Calculated properties

Within r2SCAN with HSE06 band edges, N on Al's site in AlN [F-43m] is found to have a transition level above valence band (-1/-2) of 4.51 eV and a transition level below conduction band (-1/-2) of 0.04 eV.

Within r2SCAN with HSE06 band edges, Sr2Bi2O7 [Imma] is found to have a p type limit above valence band of 1.43 eV and a n type limit below conduction band of -1.45 eV.

The (10-10) surface of Ge₃Te₂Se [P3m1] (top layer GeSe, then GeTe, from the bulk band edges) was studied in HSE06 hybrid DFT, where its ionization energy equals 4.8 eV.

The (001) surface of Ti6C3N2 [C2/m] (ending in 3 Ti over 3 C) was studied in r2SCAN meta-GGA, where its work function equals 4.7 eV.

cubic perovskite BaMoO₃ [Pm-3m] was studied in r2SCAN meta-GGA, where its net moment equals 0.0 μB/atom.

Mg on Ga's site next to Zn on Ga's site in wurtzite GaN [P63mc] was studied in HSE06 hybrid DFT, where its binding energy (positive if they attract) (Mg_Ga(0) + Zn_Ga(0) → Mg_Ga–Zn_Ga(0)) equals 0.26 eV, its binding energy (positive if they attract) (Mg_Ga(-1) + Zn_Ga(0) → Mg_Ga–Zn_Ga(-1)) equals 0.18 eV and its binding energy (positive if they attract) (Mg_Ga(-1) + Zn_Ga(-1) → Mg_Ga–Zn_Ga(-2)) equals -0.50 eV.

The (11-1) surface of Cu2O(SO4) [C2/m] (ending in half a plane of Cu over O, O, S and CuO2, from the bulk band edges) was studied in r2SCAN meta-GGA, where its electron affinity equals 5.8 eV.

Within HSE06 hybrid DFT, the Ga-B pair (Ga_Si–B_Si) in α-quartz silicon(IV) oxide [P3₂21] is found to have a transition level above valence band (-1/-2) of 3.64 eV and a transition level below conduction band (-1/-2) of 4.14 eV.

Within HSE06 hybrid DFT, Mg on Hf's site next to Si on Hf's site in HfO2 [Pca21] is found to have a binding energy (positive if they attract) (Mg_Hf(-2) + Si_Hf(0) → Mg_Hf–Si_Hf(-2)) of 0.35 eV and a binding energy (positive if they attract) (Mg_Hf(-2) + Si_Hf(-1) → Mg_Hf–Si_Hf(-3)) of 0.18 eV.

Within r2SCAN meta-GGA, the (112) surface of Ba3Sn2O7 [I4/mmm] (ending in half a plane of BaO over Sn) is found to have a tensile surface stress averaged over directions of 0.2 N/m.

An As interstitial (Asᵢ) in trimagnesium diarsenide [Ia-3] was studied in r2SCAN with HSE06 band edges (remark: further charges may be stable), where its transition level above valence band (+3/+2) equals 0.43 eV, its transition level below conduction band (+3/+2) equals 1.62 eV, its transition level above valence band (+2/+1) equals 0.51 eV, its transition level below conduction band (+2/+1) equals 1.54 eV, its transition level above valence band (0/-1) equals 1.11 eV and its transition level below conduction band (0/-1) equals 0.94 eV.

Within r2SCAN with HSE06 band edges, an Ag interstitial (Agᵢ) in chalcopyrite silver gallium diselenide [I-42d] is found to have a transition level above valence band (+1/0) of 1.39 eV and a transition level below conduction band (+1/0) of 0.01 eV.

N on O's site in NaY(PO4)F [C2/m] (site 8j at 0.19 0.32 0.65) was studied in r2SCAN with HSE06 band edges, where its transition level above valence band (0/-1) equals 2.93 eV and its transition level below conduction band (0/-1) equals 4.58 eV.

Within r2SCAN meta-GGA, the (001) surface of Sc₃InS [Pnma] (top layer Sc, then S and, on the other side, top layer In, then Sc) is found to have a mean surface energy of 1.29 J/m² and a mean tensile surface stress averaged over directions of 1.0 N/m.

Ti hopping between interstitial positions in boron monoarsenide [F-43m] (zinc-blende, singly positive, unpaired electrons: 3) was studied in r2SCAN meta-GGA (remark: If the spin changes on the way, to 1 unpaired electrons, the barrier in r2SCAN could be as low as 2.75 eV; If the spin changes on the way, to 1 unpaired electrons, the barrier in HSE06 could be as low as 2.76 eV), where its migration barrier (in all three dimensions) equals 3.35 eV.

Within r2SCAN meta-GGA, a configurationally random alloy of CrₓMn₁₋ₓSi (x = 0.5) [P2₁3] is found to have an energy of formation of -0.3 eV/atom.

Within r2SCAN with HSE06 band edges, an Al-on-Li antisite defect (Al_Li) in lithium aluminum nitride [Ia-3] (in the growth that favours it most) (remark: further charges may be stable) is found to have a formation energy with Fermi level at valence band top (charge +2) of -3.54 eV.

The (010) surface of K₂LiAlP₂ [Ibam] (top layer K, then P, from the bulk band edges) was studied in HSE06 hybrid DFT (remark: The ionisation energy lies outside the usual range, so it may be wrong), where its electron affinity equals -0.6 eV.

Within HSE06 hybrid DFT, the (01-12) surface of Sr3NiPtO6 [R-3c] (ending in O over SrNi, from the bulk band edges) is found to have an ionization energy of 5.7 eV.

The (100) surface of BaPd₄B [Pnma] (top layer Pd, then PdB) was studied in r2SCAN meta-GGA, where its work function equals 3.4 eV.

Interstitial Al in BaAl4S7 [Pmn21] was studied in r2SCAN with HSE06 band edges (remark: further charges may be stable), where its zero phonon line (hole capture at charge +1) equals 2.19 eV, its relaxation energy (hole capture at charge +1) equals 0.67 eV, its mean phonon energy (hole capture at charge +1) equals 42 meV, its lower bound on the Huang Rhys factor (hole capture at charge +1) equals 15.8, its classical barrier to nonradiative capture (hole capture at charge +1) equals 0.87 eV and its emission peak if radiative (hole capture at charge +1) equals 1.52 eV.

A random alloy of BaNb0.75Sn0.25O3 [Pm-3m] was studied in r2SCAN meta-GGA, where its energy of formation equals -2.9 eV/atom.

Within r2SCAN+rVV10 with HSE06 band edges, a Bi vacancy (V_Bi) in BiInSe₃ [Cmc2₁] (in the growth that favours it most) (remark: further charges may be stable) is found to have a formation energy with Fermi level in mid gap of 1.15 eV.

A Bi vacancy (V_Bi) in Bi₁₀Mo₃O₂₄ [C2] (site 4c at 0.24 0.48 0.81) was studied in HSE06 hybrid DFT (remark: further charges may be stable), where its transition level above valence band (+1/-3) equals 1.69 eV and its transition level below conduction band (+1/-3) equals 2.13 eV.